DFT results

When L12 Ir₃V is calculated with DFT-PBE, the shear modulus is 217 GPa and the Young's modulus is 532 GPa. When H₄Mg₄NiSi (No. 38) is calculated with DFT (r2SCAN), the energy of formation is -0.24 eV/atom. When NaCo3CrS5 (R3m) is calculated with DFT (r2SCAN), the volume is 17.9 Å³/atom. When Ir₃MgNp₂ (No. 194) is calculated with DFT (r2SCAN), the net moment is 0.00 μB/atom. We ran DFT-PBE on AcBBeIr₂ (No. 43) and found that its theoretical band gap is 0.00 eV. We ran hybrid DFT (HSE06) on BaI₂S₆V₃ (No. 150) and found that its theoretical least direct gap is 0.92 eV. When V2O3 (C2/m) is calculated with r2SCAN+U, the energy of formation is -2.30 eV/atom. Experimentally, V2O3 (R-3c) has a formation enthalpy of -1228 kJ/mol (298 K). When Be₅Sc₄Si₃ (No. 25) is calculated with DFT-PBE, the net moment is 0.00 μB/atom.